1. water-driven breaking of the Si–O bond in SiF3–OPO(OH)2 (model cluster for PSG) in aqueous solution, promoted by H3PO4, with 3 extra explicit water molecules and 1 M etchant, via an associative route: PBE0-D3(BJ)/SMD//B3LYP-D4 (remark: this method missed its lab check; the change with temperature is unreliable) log10 of the Eyring rate per bond in s⁻¹ (80 °C, 1 mol/L of etchant) 8.2, log10 of the Eyring rate per bond in s⁻¹ (160 °C, 1 mol/L of etchant) 8.9
2. reaction Si(OH)3-OAl(OH)2(H2O) + H2O assisted by H3PO4 (aqueous Si–O cleavage, Al silicate cluster model), with 3 extra explicit water molecules and 1 M etchant, via an associative route: r2SCAN-D4/SMD//B3LYP-D4 (remark: this method missed its lab check; the metal has fewer neighbors than in many solids, so may react far more easily than its film; the metal may hold too few waters; forms with a further bridge, which can be much lower, were left out) log10 of the Eyring rate per bond in s⁻¹ (25 °C, 1 mol/L of etchant) -0.9
3. reaction in which HO2⁻ in water oxidizes the silicon–silicon bond of the Si model cluster Si(OH)3-SiH2F, stepwise oxidation mechanism, 3 additional explicit waters, etchant concentration 1 mol/L: LC-ωPBE-D3(BJ)/SMD//B3LYP-D4 (remark: this method missed its lab check; the change with temperature is unreliable) log10 of the Eyring rate per bond in s⁻¹ (80 °C, 1 mol/L of etchant) 5.6
4. splitting of the silicon–hydrogen bond of Si(SiH3)(SnH3)(OH)–H (a cluster mimicking SiGeSn) by the HF2⁻ anion in water, with 3 extra explicit water molecules and 1 M etchant, via an associative route: PBE0-D3(BJ)/SMD//B3LYP-D4 (remark: this method missed its lab check; the change with temperature is unreliable) log10 of the Eyring rate per bond in s⁻¹ (80 °C, 1 mol/L of etchant) 2.0
5. the aqueous cleavage of the Si-Si bond of Si(OH)3-SiF3 (a cluster model of silicon) by HF2⁻, 3 further explicit waters, etchant at 1 mol/L, associative path: r2SCAN-D4/SMD//B3LYP-D4 (remark: this method missed its lab check; the change with temperature is unreliable) log10 of the Eyring rate per bond in s⁻¹ (80 °C, 1 mol/L of etchant) 7.5
6. the aqueous oxidation of the Si-Ge bond of Si(GeH3)3-GeH3 (a cluster model of SiGe) by H2O2 with F⁻, 3 further explicit waters, etchant at 1 mol/L, its parts already together, multistep oxidation: r2SCAN-D4/SMD//B3LYP-D4 (remark: this method missed its lab check; the change with temperature is unreliable; ωB97M-V's barriers for Ge and SiGe are far above those from measured etch rates) log10 of the Eyring rate per bond in s⁻¹ (80 °C, 1 mol/L of preassociated etchant) -0.3
7. Ta–N bond breaking by HF(aq) aided by H3O⁺(aq) at an oxidized tantalum nitride surface (cluster model: TaO(OH)2-NHTaO(OH)2), with 3 extra waters treated explicitly, 1 mol L⁻¹ preassembled etchant, metal first coordinates the incoming group: ωB97M-V/C-PCM//B3LYP-D4 (remark: this method missed its lab check; the metal has fewer neighbors than in many solids, so may react far more easily than its film; the metal may hold too few waters; ωB97M-V's barriers on metals are below measured ones; forms with a further bridge, which can be much lower, were left out) log10 of the Eyring rate per bond in s⁻¹ (25 °C, 1 mol/L of preassociated etchant) 1.3
8. OH⁻-mediated Sn–O bond scission in the SnO2 model cluster SnF3-OSn(OH)3 in water, 3 extra explicit H2O, [etchant] = 1 M, hydrolysis pathway: LC-ωPBE-D3(BJ)/SMD//B3LYP-D4 (remark: this method missed its lab check; the change with temperature is unreliable; the metal has fewer neighbors than in many solids, so may react far more easily than its film; the metal may hold too few waters; ωB97M-V's barriers on metals are below measured ones; forms with a further bridge, which can be much lower, were left out) log10 of the Eyring rate per bond in s⁻¹ (80 °C, 1 mol/L of etchant) 2.0